DFT results

MnFeB (space group Fmmm, #69) by r2SCAN -> magnetic moment 1.52 μB per atom
Sr2AsF (space group R-3m, #166) by r2SCAN -> magnetic moment 0.00 μB per atom